phonons alone in r2SCAN, at 300 K gives BaRu2P2 in I4/mmm an electron MFP at 300 K from r²SCAN of 11.8 nm. r2SCAN gives SrIn2Sn in P4/mmm a net magnetization of 0.0 μB/atom. r2SCAN+rVV10 predicts that sodium hexafluoroaluminate in Pa-3 (NM calculation) has a density of 2.57 g/cm³ and an atomization energy per atom of 4.60 eV per atom. As measured, Na3AlF6 (monoclinic, P21/c) has a density of 2.9 g/cm³ (293 K). r2SCAN with independent particles and HSE06's gap gives KCuHfS3 in Cmcm (gap: HSE06, wavelength: 589, thickness: 500) an ε_∞ (IPA) of 6.45.